r2SCAN+rVV10 run on single Mg adatom at a densely packed step edge of Cu(100) finished: distance to the closest Cu atom at the foot of the step = 2.61 Å, Bader charge at the step's foot = 1.29 e, absolute Hirshfeld spin magnetic moment at the base of the step = 0.00 μB
r2SCAN+rVV10 run on a single Cu adatom on two layers of pseudomorphic Cu on W(110) (remark: the added element's arrangement is assumed) finished: d_min(adatom–Cu) at the saddle point of the lowest-energy hopping path = 2.33 Å, vertical distance above the clean surface's outermost atom at the saddle of the minimum-barrier hop = 0.74 Å, Bader partial charge at the lowest-barrier hop's transition state = -0.10 e, absolute Hirshfeld spin moment of the adatom at the saddle point of the easiest hop = 0.00 μB